First-principles data

Calculations on a defect pair of substitutional Sc on the Hf site and a missing O atom in monoclinic hafnium(IV) oxide (space group P21/c, #14) (charge -1, on the O site with 4 Hf at 2.14 to 2.25 Å, atom: Hf with 6 O at 2.05 to 2.21 Å, 2.1 Å from the defect) with HSE06 ΔSCF on r2SCAN geometries (remark: such values missed their lab check, which had only other elements; the frozen core may make Hf's shifts 10 to 20% too large) yield a ΔBE(Hf 4f) vs. defect-free bulk of -0.98 eV. With HSE06 ΔSCF, we obtain for a Hf atom (bonded to 6 O at 2.01 to 2.22 Å; 4.2 Å from the defect's centre; 1.5 Å into the amorphous HfO2 from the interface) at interstitial O (charge -2; 0.3 Å into the amorphous SiO2 from the interface) in a stack of a-HfO2 on a-SiO2 (remark: atoms' shifts narrowly missed their lab check; one small model of the interface; includes a wider rearrangement of the stack; atoms move off their sites; the frozen core made Hf's shifts 21% too large in test molecules) an E_B(Hf 4f, with defect) − E_B(Hf 4f, same atom without defect) of -0.29 eV. With r2SCAN ΔSCF on HSE06 geometries, we obtain for a Hf atom (bonded to 1 H at 1.90 Å and 5 O at 2.04 to 2.16 Å; bonded to the added H; 1.5 Å into the amorphous HfO2 from the interface) at an O vacancy with added H (charge +1; 0.5 Å into the amorphous HfO2 from the interface) in a stack of a-HfO2 on a-Al2O3 (remark: atoms' shifts narrowly missed their lab check; one small model of the interface; includes a wider rearrangement of the stack; atoms move off their sites; the frozen core made Hf's shifts 21% too large in test molecules) a ΔBE(Hf 4f) vs. the interior mean of defect-free amorphous HfO2 of 0.05 eV. With HSE06 ΔSCF, we obtain for a Hf atom (bonded to 5 O at 2.01 to 2.28 Å and 1 Hf at 3.26 Å; 2.1 Å from the defect's centre; 2.5 Å into the amorphous HfO2 from the interface) at an O vacancy (charge 0; 1.1 Å into the amorphous HfO2 from the interface) in a stack of a-HfO2 on a-InGa3Zn2O8 (remark: atoms' shifts narrowly missed their lab check; one small model of the interface; the frozen core made Hf's shifts 21% too large in test molecules) a ΔBE(Hf 4f) vs. the interior mean of defect-free amorphous HfO2 of -0.72 eV.